DFT results

- Rh atom dissolved interstitially in amorphous Al2O3, defect charge +1, E_F at mid-gap, mean over cells (lowest-energy site in each): PBEsol on r²SCAN geometries (remark: not checked against measurements; a learned potential made the glass; this method may prefer other sites) solution energy relative to bulk Rh 3.03 eV, dissolution energy with respect to a free Rh atom -3.64 eV
- cubic tantalum carbide in Fm-3m, cubic, zinc at the tantalum position, Δμ_i ≤ 0 and vacancy E_f ≥ 0 as the only bounds on the rich limits, no limits from other compounds: RPBE on r²SCAN geometries (remark: not checked against measurements) solution energy of Zn under Ta-rich conditions, relative to bulk Zn 2.62 eV, solution energy of Zn under C-rich conditions, relative to bulk Zn 2.20 eV
- densified glassy SiO2, one HF molecule, deepest energy well in a single cell, centered 2.82 Å from the closest atom of the undisturbed matrix, with a closest contact of 1.80 Å between H and O: r²SCAN+rVV10 (remark: not checked against measurements; the glass is a bond-switching model) insertion energy (from the gas phase, negative when bound) -0.53 eV, E_sol(with ZPE) − E_sol(without ZPE) 0.07 eV
- tetragonal copper dialuminide in I4/mcm, tetragonal, indium at the copper position: optB86b-vdW on r²SCAN geometries (remark: not checked against measurements) solution energy of In relative to bulk In and bulk Cu 1.83 eV
- orthorhombic nickel monosilicide in Pnma, orthorhombic, lithium at the nickel position: r2SCAN (remark: not checked against measurements) solution energy of Li relative to bulk Li and bulk Ni 1.77 eV
- organosilicate glass (SiCOH) with two methyl groups to three Si (modelled as Si27C18O45H54), one triplet O2 molecule, at one cell's lowest site, centred 3.13 Å from the nearest atom of the undisturbed glass, closest contact O to H 2.70 Å: PBE0-D3(BJ) on r²SCAN+rVV10 geometries (remark: not checked against measurements; the glass is a bond-switching model; the search can miss sites where the gas takes an electron or reacts) insertion energy (from the gas phase, negative when bound) -0.22 eV
- an extra Zn atom in amorphous Ti37Al27C36, relaxed from the largest voids, mean over sites: PBEsol on r²SCAN geometries (remark: not checked against measurements; a learned potential made the glass; the glass settled further at some sites) solution energy relative to bulk Zn 0.27 eV
- RuAl in Pm-3m, Co on Al's site, rich limits set by the pure elements or spontaneous vacancies, ignoring other compounds: PBEsol on r²SCAN geometries (remark: not checked against measurements) solution energy of Co under Ru-rich conditions, relative to bulk Co 0.77 eV, solution energy of Co under Al-rich conditions, relative to bulk Co 2.02 eV
- hexagonal niobium diboride in P6/mmm, hexagonal, cobalt at the boron position: PBEsol on r²SCAN geometries (remark: not checked against measurements) solution energy of Co relative to bulk Co and bulk B 0.11 eV
- TaN in P-6m2, Ag on N's site, rich limits set by the pure elements or spontaneous vacancies, ignoring other compounds: PBEsol on r²SCAN geometries (remark: not checked against measurements; may not be converged with the cell's size) solution energy of Ag under Ta-rich conditions, relative to bulk Ag 9.74 eV, solution energy of Ag under N-rich conditions, relative to bulk Ag 12.40 eV
- In interstitial in amorphous SiOCN with an H content of 11%, defect charge +2, E_F at mid-gap, mean over cells (lowest-energy site in each): DD-PBE0 on r²SCAN geometries (remark: not checked against measurements; the glass is a bond-switching model; charge or spin leaves the guest in some cells) dissolution energy with respect to a free In atom 1.00 eV
- a-Si:H with C_H = 10 at.% (simulation cell: H12Si108), one CH4 molecule, guest in the most stable position of one cell, its centre 2.25 Å from the nearest atom of the empty glass, nearest guest–host pair H–H at 2.07 Å: rev-vdW-DF2 on r²SCAN+rVV10 geometries (remark: not checked against measurements; a learned potential made the glass) insertion energy (from the gas phase, negative when bound) 0.07 eV
- amorphous organosilicate dielectric (SiCOH) with a CH2 bridge fraction of 0.25 (model composition Si32C16O48H32), one HF molecule, deepest energy well in a single cell, centered 2.44 Å from the closest atom of the undisturbed matrix, with a closest contact of 1.61 Å between H and O: r²SCAN+rVV10 (remark: not checked against measurements; the glass is a bond-switching model) insertion energy (from the gas phase, negative when bound) -0.65 eV, E_sol(with ZPE) − E_sol(without ZPE) 0.07 eV
- Si atom dissolved interstitially in amorphous WSi2, initially placed in the largest voids and relaxed, averaged over sites: r2SCAN (remark: not checked against measurements; a learned potential made the glass) solution energy relative to bulk Si 0.53 eV
- tetragonal molybdenum disilicide in I4/mmm, tetragonal, silver at the molybdenum position, Δμ_i ≤ 0 and vacancy E_f ≥ 0 as the only bounds on the rich limits, no limits from other compounds: RPBE on r²SCAN geometries (remark: not checked against measurements; may not be converged with the cell's size) solution energy of Ag under Mo-rich conditions, relative to bulk Ag 4.05 eV, solution energy of Ag under Si-rich conditions, relative to bulk Ag 2.67 eV
- amorphous carbon hydrogenated to 36 at.% H (model composition C96H54), one Kr atom, deepest energy well in a single cell, centered 2.89 Å from the closest atom of the undisturbed matrix, with a closest contact of 2.90 Å between Kr and H: r²SCAN on r²SCAN+rVV10 geometries (remark: not checked against measurements; the glass is a bond-switching model) insertion energy (from the gas phase, negative when bound) -0.09 eV
- Na atom dissolved interstitially in amorphous Na2Si2O5, defect charge +1, E_F at mid-gap, mean over cells (lowest-energy site in each): r2SCAN (remark: not checked against measurements; a learned potential made the glass) solution energy relative to bulk Na -1.41 eV, dissolution energy with respect to a free Na atom -2.49 eV
- tetragonal dititanium nitride in P4_2/mnm, tetragonal, germanium at the titanium position: PBEsol on r²SCAN geometries (remark: not checked against measurements) solution energy of Ge relative to bulk Ge and bulk Ti 3.52 eV
- tetragonal tantalum nitride (Ta4N5) in I4/m, tetragonal, silicon at the tantalum position, Δμ_i ≤ 0 and vacancy E_f ≥ 0 as the only bounds on the rich limits, no limits from other compounds: optB86b-vdW on r²SCAN geometries (remark: not checked against measurements) solution energy of Si under Ta-rich conditions, relative to bulk Si 2.72 eV, solution energy of Si under N-rich conditions, relative to bulk Si 0.16 eV
- a-SiC:H with 42 at.% H (modeled as Si40C44H60), one CO molecule, deepest energy well in a single cell, centered 2.3 Å from the closest atom of the undisturbed matrix, with a closest contact of 2.46 Å between C and H: r²SCAN+rVV10 (remark: not checked against measurements; the glass is a bond-switching model; for the intact gas, which may also react with the glass) insertion energy (from the gas phase, negative when bound) -0.09 eV, E_sol(with ZPE) − E_sol(without ZPE) 0.04 eV
- interstitial Ga solute atom in hydrogenated amorphous silicon carbonitride SiCN:H (21% H), defect charge +2, E_F at mid-gap, mean over cells (lowest-energy site in each): r2SCAN (remark: not checked against measurements; the glass is a bond-switching model; the guest binds to a flaw of the glass in some cells; the glass settled further in some cells) solution energy relative to bulk Ga 1.56 eV, dissolution energy with respect to a free Ga atom -1.28 eV
- CoSi2 in Fm-3m, Mo on Co's site, rich limits set by the pure elements or spontaneous vacancies, ignoring other compounds: PBEsol on r²SCAN geometries (remark: not checked against measurements) solution energy of Mo under Co-rich conditions, relative to bulk Mo 2.89 eV, solution energy of Mo under Si-rich conditions, relative to bulk Mo 1.15 eV
- TiB2 in P6/mmm, interstitial W: r2SCAN (remark: not checked against measurements; may not be converged with the cell's size; it pushes an atom of Ti off its site) solution energy of W relative to bulk W 13.26 eV
- Cd atom dissolved interstitially in amorphous Al2O3, charge state 0, averaged over the lowest-energy site in each cell: r2SCAN (remark: not checked against measurements; a learned potential made the glass) solution energy relative to bulk Cd 2.08 eV, dissolution energy with respect to a free Cd atom 1.01 eV
- Pd in Fm-3m, interstitial N, most stable site, N taken from NH3 with release of H2: RPBE on rescaled r²SCAN geometries (remark: the same calculation in r2SCAN missed its lab check on heats of solution; run without spin, though r2SCAN would give the crystal moments) heat of solution without zero-point correction 2.48 eV, E_sol incl. r2SCAN ZPE 2.08 eV
- tetragonal Ru-Al compound Ru2Al3 in I4/mmm, tetragonal, interstitial oxygen, ground-state site, O source gas: O2: RPBE on rescaled r²SCAN geometries (remark: not checked against measurements) heat of solution without zero-point correction -0.76 eV, E_sol incl. r2SCAN ZPE -0.72 eV
- tetragonal dimolybdenum nitride in I4_1/amd, tetragonal, nickel at the nitrogen position, Δμ_i ≤ 0 and vacancy E_f ≥ 0 as the only bounds on the rich limits, no limits from other compounds: optB86b-vdW on r²SCAN geometries (remark: not checked against measurements; the host's order may not be its lowest; the perfect host can distort, which makes this less sure) solution energy of Ni under Mo-rich conditions, relative to bulk Ni 3.44 eV, solution energy of Ni under N-rich conditions, relative to bulk Ni 3.95 eV
- Ti3SiC2 in P63/mmc, Ru on C's site: RPBE on r²SCAN geometries (remark: not checked against measurements) heat of solution of ruthenium (references: bulk Ru, diamond-phase carbon) 5.31 eV
- an extra La atom in amorphous Ta50Si20N30, relaxed from the largest voids, mean over sites: r2SCAN (remark: not checked against measurements; a learned potential made the glass) solution energy relative to bulk La 0.77 eV
- glassy Al2O3, one He atom, deepest energy well in a single cell, centered 2.59 Å from the closest atom of the undisturbed matrix, with a closest contact of 2.63 Å between He and O: rev-vdW-DF2 on r²SCAN+rVV10 geometries (remark: not checked against measurements; a learned potential made the glass) insertion energy (from the gas phase, negative when bound) 0.08 eV
- cubic iridium in Fm-3m, cubic, Cl–vacancy complex, chlorine uptake from gaseous Cl2 at a site bordered by 9 Ir, counting the cost of creating the vacancy: r2SCAN (remark: not checked against measurements) heat of solution without zero-point correction 4.39 eV, heat of solution with zero-point correction 4.42 eV
- sp²-bonded a-BN, one Ne atom, deepest energy well in a single cell, centered 2.86 Å from the closest atom of the undisturbed matrix, with a closest contact of 2.90 Å between Ne and N: PBE0-D3(BJ) on r²SCAN+rVV10 geometries (remark: not checked against measurements; the glass is a bond-switching model) insertion energy (from the gas phase, negative when bound) -0.01 eV